Computed values

Within PBEsol, δ-titanium hydride (Fm$\bar{3}$m) ((001) in-plane biaxial strain of -1%) is found to have a resistivity times mean free path, ρλ (in the basal plane) of 12.04 10⁻¹⁶ Ω m², a resistivity times mean free path, ρλ (along c) of 11.24 10⁻¹⁶ Ω m², an energy relative to the unstrained cell of -0.677 meV/atom and a mean in-plane stress, positive in tension of 0.786 GPa. D022 tantalum trialuminide was studied in PBEsol, where its resistivity times mean free path, ρλ (in the basal plane) equals 56.79 10⁻¹⁶ Ω m² and its resistivity times mean free path, ρλ (along c) equals 40.62 10⁻¹⁶ Ω m². aluminum (Al) (uniaxial [001] strain of -1%) was studied in PBE, where its resistivity times mean free path, ρλ (in the basal plane) equals 5.047 10⁻¹⁶ Ω m², its resistivity times mean free path, ρλ (along c) equals 5.145 10⁻¹⁶ Ω m², its energy relative to the unstrained cell equals 0.715 meV/atom and its uniaxial stress, positive in tension equals -1.277 GPa. Within PBEsol, epsilon-HfH2 (I4/mmm) (-0.8% biaxial strain in the (001) plane) is found to have a resistivity times mean free path, ρλ (in the basal plane) of 19.04 10⁻¹⁶ Ω m², a resistivity times mean free path, ρλ (along c) of 17.53 10⁻¹⁶ Ω m², an energy relative to the unstrained cell of 0.741 meV/atom and a mean in-plane stress, positive in tension of -1.620 GPa.